compound, space group, functional, remark, result
V₂Pt, "Fmmm, No. 69", r2SCAN meta-GGA, "The state that began with all its spins parallel has moments of quite other sizes, and lies 0.67 meV per spin above this order in r2SCAN, which is far less than in the model. So its spins don't follow the model, and none of these values can be relied on", paramagnetic Curie temperature θp -217 K
ScTaMn4, R3m, r2SCAN meta-GGA, -, elastic modulus 194 GPa; Poisson's coefficient ν 0.09; bulk modulus 79.9 GPa; Ranganathan–Ostoja-Starzewski anisotropy index 0.09
Mn₂CrO₆, "P3̄1m, No. 162", r2SCAN meta-GGA, -, paramagnetic Curie temperature θp -148 K
Cu₂HgSiSe₂S₂, "Fmm2, No. 42", r2SCAN meta-GGA, -, √⟨u_a²⟩ of S at 298 K 0.099 Å; root mean square displacement (RMSD) of S along the crystallographic b axis at 298 K 0.101 Å; rms displacement of S along c at 298 K 0.104 Å